glassy GeSe2, reaction Ge-Se + HCl → Ge-Cl + H-Se of one molecule with one Ge-Se bond, for one 2.4 Å Ge–Se bond selected for low product energy, attacked Ge coordinated by 4 Se, leaving Se by 2 Ge, Ge–Se–Ge angle 79°
functional: transition-state theory on r2SCAN+rVV10
remark: not checked against measurements; a learned potential made the glass; the highest of 3 saddles; no tunnelling or back reaction
log10 of the prefactor in s⁻¹ (including the zero-point term, 900 °C): 12.1